{"formula": "1.85 at.% As-substituted Si (Fd-3m, impurity density 9.2×10²⁰ cm⁻³)", "case": "periodic array of neutral dopants, at the undoped r2SCAN lattice, no spin-orbit coupling", "xc": "HSE06 on r2SCAN geometries", "remark": "not checked against measurements", "energy shift of the top of the valence band on doping, with the cores of the host atoms lined up [eV]": -0.057, "Bloch character retained by the valence band edge [%]": 99, "As contribution to the valence band maximum [%]": 1.7, "conduction-band shift ΔE_c relative to the undoped crystal, aligned at the host cores [eV]": -0.086, "unfolded spectral weight of the conduction band minimum [%]": 95, "arsenic character of the conduction band edge [%]": 4.3}
{"formula": "GaAs (F-43m) with Ge on 3.12% of the Ga sites (6.9×10²⁰ cm⁻³)", "case": "periodic array of neutral dopants, at the undoped r2SCAN lattice, no spin-orbit coupling", "xc": "TASK on r2SCAN geometries", "remark": "not checked against measurements; its carriers are neither clearly free nor bound", "energy shift of the top of the valence band on doping, with the cores of the host atoms lined up [eV]": -0.035, "Bloch character retained by the valence band edge [%]": 100, "Ge contribution to the valence band maximum [%]": 0.5}
{"formula": "MoS2 (2H polytype, P63/mmc) containing 3.7×10²⁰ As atoms per cm³ on 1% of its S lattice sites", "case": "bulk layered crystal, periodic array of neutral dopants, at the undoped r2SCAN+rVV10 lattice, no spin-orbit coupling", "xc": "LAK on r2SCAN+rVV10 geometries", "remark": "not checked against measurements", "energy shift of the top of the valence band on doping, with the cores of the host atoms lined up [eV]": 0.042, "Bloch character retained by the valence band edge [%]": 98, "As contribution to the valence band maximum [%]": 1.1, "conduction-band shift ΔE_c relative to the undoped crystal, aligned at the host cores [eV]": 0.011, "unfolded spectral weight of the conduction band minimum [%]": 99, "arsenic character of the conduction band edge [%]": 0.1}
{"formula": "SiGe (F-43m) at a substitutional Al doping level of 7.3×10²⁰ cm⁻³ (Ge-site dopant fraction x = 3.12%)", "case": "ordered alloy, periodic array of neutral dopants, at the undoped r2SCAN lattice, no spin-orbit coupling", "xc": "LAK on r2SCAN geometries", "remark": "not checked against measurements", "energy shift of the top of the valence band on doping, with the cores of the host atoms lined up [eV]": 0.102, "Bloch character retained by the valence band edge [%]": 97, "Al contribution to the valence band maximum [%]": 2.2, "conduction-band shift ΔE_c relative to the undoped crystal, aligned at the host cores [eV]": 0.051, "unfolded spectral weight of the conduction band minimum [%]": 99, "aluminum character of the conduction band edge [%]": 0.7}
{"formula": "SnO2 (P42/mnm) with Hf on 6.25% of the Sn sites (1.7×10²¹ cm⁻³)", "case": "periodic array of neutral dopants, at the undoped r2SCAN lattice, no spin-orbit coupling", "xc": "r2SCAN meta-GGA", "remark": "not checked against measurements", "energy shift of the top of the valence band on doping, with the cores of the host atoms lined up [eV]": 0.001, "Bloch character retained by the valence band edge [%]": 100, "Hf contribution to the valence band maximum [%]": 0.0, "conduction-band shift ΔE_c relative to the undoped crystal, aligned at the host cores [eV]": 0.239, "unfolded spectral weight of the conduction band minimum [%]": 95, "hafnium character of the conduction band edge [%]": 1.3}
{"formula": "P6_3mc ZnO with a substitutional Ge_Zn concentration of 8.8×10²⁰ cm⁻³ (2.08% of Zn sites)", "case": "periodic array of neutral dopants, at the undoped r2SCAN lattice, no spin-orbit coupling", "xc": "TASK on r2SCAN geometries", "remark": "not checked against measurements", "energy shift of the top of the valence band on doping, with the cores of the host atoms lined up [eV]": -0.022, "Bloch character retained by the valence band edge [%]": 90, "Ge contribution to the valence band maximum [%]": 0.0, "conduction-band shift ΔE_c relative to the undoped crystal, aligned at the host cores [eV]": -0.212, "unfolded spectral weight of the conduction band minimum [%]": 96, "germanium character of the conduction band edge [%]": 3.3}
{"formula": "SiGe (F-43m) with a substitutional phosphorus concentration of 1.5×10²¹ cm⁻³ (6.25% of the germanium sublattice)", "case": "ordered alloy, periodic array of neutral dopants, at the undoped r2SCAN lattice, no spin-orbit coupling", "xc": "TASK on r2SCAN geometries", "remark": "not checked against measurements", "energy shift of the top of the valence band on doping, with the cores of the host atoms lined up [eV]": -0.125, "Bloch character retained by the valence band edge [%]": 97, "P contribution to the valence band maximum [%]": 2.3, "conduction-band shift ΔE_c relative to the undoped crystal, aligned at the host cores [eV]": -0.146, "unfolded spectral weight of the conduction band minimum [%]": 97, "phosphorus character of the conduction band edge [%]": 5.9}
{"formula": "ZnO (P63mc) with Hf on 2.08% of the Zn sites (8.8×10²⁰ cm⁻³)", "case": "periodic array of neutral dopants, at the undoped r2SCAN lattice, no spin-orbit coupling", "xc": "TASK on r2SCAN geometries", "remark": "not checked against measurements", "energy shift of the top of the valence band on doping, with the cores of the host atoms lined up [eV]": -0.007, "Bloch character retained by the valence band edge [%]": 87, "Hf contribution to the valence band maximum [%]": 0.1, "conduction-band shift ΔE_c relative to the undoped crystal, aligned at the host cores [eV]": -0.102, "unfolded spectral weight of the conduction band minimum [%]": 99, "hafnium character of the conduction band edge [%]": 1.1}
{"formula": "heavily germanium-doped β-Ga2O3 (C2/m) with dopants occupying 4.17% of the gallium sites (1.6×10²¹ atoms/cm³)", "case": "periodic array of neutral dopants, site beside 4 O, at the undoped r2SCAN lattice, site symmetry m, no spin-orbit coupling", "xc": "r2SCAN meta-GGA", "remark": "not checked against measurements; another form is close in energy, and other methods may prefer it", "energy shift of the top of the valence band on doping, with the cores of the host atoms lined up [eV]": -0.053, "Bloch character retained by the valence band edge [%]": 97, "Ge contribution to the valence band maximum [%]": 0.1, "conduction-band shift ΔE_c relative to the undoped crystal, aligned at the host cores [eV]": -0.172, "unfolded spectral weight of the conduction band minimum [%]": 98, "germanium character of the conduction band edge [%]": 4.1}
{"formula": "SiGe (F-43m) at a substitutional C doping level of 2.2×10²⁰ cm⁻³ (Si-site dopant fraction x = 0.926%)", "case": "ordered alloy, periodic array of neutral dopants, at the undoped r2SCAN lattice, no spin-orbit coupling", "xc": "LAK on r2SCAN geometries", "remark": "not checked against measurements", "energy shift of the top of the valence band on doping, with the cores of the host atoms lined up [eV]": -0.002, "Bloch character retained by the valence band edge [%]": 99, "C contribution to the valence band maximum [%]": 0.4, "conduction-band shift ΔE_c relative to the undoped crystal, aligned at the host cores [eV]": 0.001, "unfolded spectral weight of the conduction band minimum [%]": 99, "carbon character of the conduction band edge [%]": 0.5}
{"formula": "3C-SiC (F-43m) with Ga on 0.926% of the C sites (4.5×10²⁰ cm⁻³)", "case": "periodic array of neutral dopants, at the undoped r2SCAN lattice, no spin-orbit coupling", "xc": "LAK on r2SCAN geometries", "remark": "not checked against measurements", "energy shift of the top of the valence band on doping, with the cores of the host atoms lined up [eV]": -0.071, "Bloch character retained by the valence band edge [%]": 86, "Ga contribution to the valence band maximum [%]": 0.8, "E_v(minority spin) − E_v(majority spin) [eV]": 0.010, "conduction-band shift ΔE_c relative to the undoped crystal, aligned at the host cores [eV]": 0.003, "unfolded spectral weight of the conduction band minimum [%]": 99}
{"formula": "P42/mnm SnO2 containing 8.6×10²⁰ Si atoms/cm³ in place of 3.12% of the Sn atoms", "case": "periodic array of neutral dopants, at the undoped r2SCAN lattice, no spin-orbit coupling", "xc": "LAK on r2SCAN geometries", "remark": "not checked against measurements", "energy shift of the top of the valence band on doping, with the cores of the host atoms lined up [eV]": 0.129, "Bloch character retained by the valence band edge [%]": 80, "Si contribution to the valence band maximum [%]": 0.0, "conduction-band shift ΔE_c relative to the undoped crystal, aligned at the host cores [eV]": -0.046, "unfolded spectral weight of the conduction band minimum [%]": 100, "silicon character of the conduction band edge [%]": 1.1}